monoclinic Sn<sub>4</sub>Ge<sub>2</sub>PbSi [Cm, no. 8]; GGA-PBEsol; density of states N(E) averaged over approximately E<sub>F</sub> ± 0.4 eV 0.115 states/eV per atom; excess enthalpy over a mechanical mixture of R-3m Sn<sub>2</sub>GeSi and R-3m Sn<sub>2</sub>GePb 0.424 meV atom⁻¹
tetragonal Au<sub>9</sub>AgIn<sub>2</sub> [P4/mmm, no. 123], neutral Au vacancy (site 3 of 4), 24-atom cell; GGA-PBEsol; density of states N(E) averaged over approximately E<sub>F</sub> ± 0.4 eV 0.312 states/eV per atom
monoclinic Ca<sub>2</sub>MgRh<sub>2</sub> [C2/m, no. 12]; HSE; density of states N(E) averaged over approximately E<sub>F</sub> ± 0.4 eV 0.304 states/eV per atom
orthorhombic AuAg<sub>14</sub>Zn [Amm2, no. 38], neutral Au on the Ag site (site 6 of 7), 32-atom cell; GGA-PBEsol; density of states N(E) averaged over approximately E<sub>F</sub> ± 0.4 eV 0.256 states/eV per atom
tetragonal TaIr<sub>2</sub>Cu [P4/mmm, no. 123], Mo atom occupying a Ta lattice site, 1 in 8; LDA; density of states N(E) averaged over approximately E<sub>F</sub> ± 0.4 eV 0.436 states/eV per atom
AgSnF6 [P-1]; HISS; density of states N(E) averaged over approximately E<sub>F</sub> ± 0.4 eV 0.328 states/eV per atom
Ag2In [P-62m], Al substituting for In (site 1 of 2), 1 in 9; r²SCAN (remark: doubtful: the k-mesh, or the interpolation on it, may be too coarse); density of states N(E) averaged over approximately E<sub>F</sub> ± 0.4 eV 0.284 states/eV per atom
tetragonal Ca<sub>2</sub>Zn<sub>3</sub>Ga<sub>4</sub>Al [P-4m2, no. 115], neutral Ca vacancy, 40-atom cell; HSE; density of states N(E) averaged over approximately E<sub>F</sub> ± 0.4 eV 0.243 states/eV per atom
cubic Mn<sub>8</sub>Co<sub>4</sub>Si<sub>3</sub>Ge [P-43m, no. 215]; r²SCAN (remark: doubtful); density of states N(E) averaged over approximately E<sub>F</sub> ± 0.4 eV 0.487 states/eV per atom; electron spin polarization in an energy window around E<sub>F</sub> 85.00 %; largest on-site spin moment 3.296 μB
orthorhombic Ru<sub>5</sub>Pt<sub>3</sub> [Cmm2, no. 35], neutral Pt on the Ru site (next to 6 Pt and 6 Ru), 32-atom cell; r²SCAN; density of states N(E) averaged over approximately E<sub>F</sub> ± 0.4 eV 1.204 states/eV per atom
L13 Pt<sub>3</sub>Cu, neutral Pt on the Cu site, 32-atom cell; GGA-PBEsol; density of states N(E) averaged over approximately E<sub>F</sub> ± 0.4 eV 1.007 states/eV per atom
tetragonal PdNiGa [P4/nmm, no. 129], Fe atom occupying a Pd lattice site, 1 in 8; SCAN+rVV10; density of states N(E) averaged over approximately E<sub>F</sub> ± 0.4 eV 0.553 states/eV per atom; electron spin polarization in an energy window around E<sub>F</sub> -13.35 %; total magnetization of the cell 3.78 μB; largest on-site spin moment 2.981 μB
monoclinic SbAs<sub>2</sub>Se<sub>6</sub> [C2/c, no. 15]; optB86b-vdW; density of states N(E) averaged over approximately E<sub>F</sub> ± 0.4 eV 0.309 states/eV per atom
monoclinic TiPd<sub>4</sub>Au<sub>3</sub> [C2/m, no. 12], In atom occupying an Au lattice site (next to 4 Au and 8 Pd), 1 in 12; LDA; density of states N(E) averaged over approximately E<sub>F</sub> ± 0.4 eV 0.535 states/eV per atom
trigonal AuCuIn<sub>2</sub>Sn<sub>4</sub> [P3m1, no. 156], neutral Sn on the Cu site, 32-atom cell; optB86b-vdW; density of states N(E) averaged over approximately E<sub>F</sub> ± 0.4 eV 0.422 states/eV per atom
orthorhombic BaCaCoNaN [Imma, no. 74]; AM05; density of states N(E) averaged over approximately E<sub>F</sub> ± 0.4 eV 0.587 states/eV per atom
tetragonal Nb<sub>3</sub>Ru<sub>7</sub>Ir<sub>2</sub> [P-4m2, no. 115]; HSE; density of states N(E) averaged over approximately E<sub>F</sub> ± 0.4 eV 0.783 states/eV per atom
monoclinic V<sub>5</sub>GaGe<sub>2</sub> [C2/c, no. 15], neutral Ge on the vanadium site (6-fold site), 32-atom cell; r2SCAN+SOC; density of states N(E) averaged over approximately E<sub>F</sub> ± 0.4 eV 0.755 states/eV per atom
monoclinic Zr<sub>2</sub>TiMoC<sub>4</sub> [C2/m, no. 12]; LDA; density of states N(E) averaged over approximately E<sub>F</sub> ± 0.4 eV 0.345 states/eV per atom
Ti3Sn [Pm-3m]; HSE12s; density of states N(E) averaged over approximately E<sub>F</sub> ± 0.4 eV 0.918 states/eV per atom
monoclinic TaSe<sub>2</sub> [C2/m, no. 12]; r2SCAN+D3(BJ); density of states N(E) averaged over approximately E<sub>F</sub> ± 0.4 eV 0.490 states/eV per atom
cubic Ca<sub>2</sub>Rh<sub>6</sub>B [Fm-3m, no. 225], neutral Rh on the Ca site, 36-atom cell; HSE; density of states N(E) averaged over approximately E<sub>F</sub> ± 0.4 eV 0.557 states/eV per atom
delafossite PdCoO<sub>2</sub> [R-3m, no. 166], Rh atom occupying a Pd lattice site, 25% Rh; PBEsol+U; density of states N(E) averaged over approximately E<sub>F</sub> ± 0.4 eV 0.337 states/eV per atom
rhombohedral Hf<sub>3</sub>Zr<sub>2</sub>Nb<sub>2</sub>N<sub>7</sub> [R3m, no. 160]; r²SCAN; density of states N(E) averaged over approximately E<sub>F</sub> ± 0.4 eV 0.335 states/eV per atom